La2Ag3InAl4 (No. 115), magnesium on the silver site (MgAg) (5-fold site), 1 in 12 by DFT-r2SCAN -> electronic density of states near the Fermi level (within about 0.4 eV) 0.422 states/eV per atom
(1 0 0) MgRu2Ge2 surface (No. 139), 6.3 Å film by DFT-r2SCAN -> surface formation energy 1.80 J/m^2
ZrCu2Ga (No. 225), mercury on the gallium site (HgGa), 1 in 8 by rev-vdW-DF2 -> electronic density of states near the Fermi level (within about 0.4 eV) 0.289 states/eV per atom
Ba2TiSnO6 (No. 225), nitrogen on the oxygen site (NO), 1 in 24 by DFT-HSE06 -> net spin magnetic moment per cell 1 Bohr magnetons, largest atomic spin magnetic moment 0.721 Bohr magnetons
SrB2S4 (No. 9), chlorine on the sulfur site (ClS) (site 2 of 4), 1 in 24 by DFT-HSE06 -> calculated maximum gap around the Fermi energy 2.369 eV, calculated HOMO-LUMO gap 1.046 eV, net spin magnetic moment per cell 1 Bohr magnetons, largest atomic spin magnetic moment 0.257 Bohr magnetons
Ti6SnGePt (P-6) by PET-OMat-S (machine-learned potential) -> isotropic shear modulus μ (Hill approximation) 49.21 GPa, VRH-averaged elastic modulus E 130.5 GPa, frequency of the highest optical mode at Γ in the computed cell 278.2 cm⁻¹, E_mix (ref. Ti6Ge2Pt and Ti6Sn2Pt, both P-62m) -4.261 meV/atom, ν_VRH 0.325, longitudinal acoustic velocity (polycrystalline average) 5.173 km s⁻¹
Sr2AuN (No. 160) by PET-OMat-S (machine-learned potential) -> isotropic shear modulus μ (Hill approximation) 23.14 GPa, VRH-averaged elastic modulus E 58.76 GPa, c11 69.45 GPa, c12 27.79 GPa, c13 25.95 GPa, c33 85.22 GPa
Cd3SeTe2 (No. 9), iodine on the selenium site (ISe), 1 in 6 by vdW-DF2 (remark: doubtful: it includes the strain energy of another functional's geometry) -> substitution energy E_sub 0.24 eV